ZrTiO4 [Pmc21], neutral O vacancy (next to 1 Ti and 2 Zr), 24-atom cell, from the pure elements
functional: PBEsol
E_f: 5.73 eV

HfZrTi₂O₈ [Cm], V_O⁰ (site 2 of 8), 36-atom supercell, referenced to the pure elements
functional: vdW-DF-cx
remark: doubtful: it includes the strain energy of another functional's geometry
E_f: 6.04 eV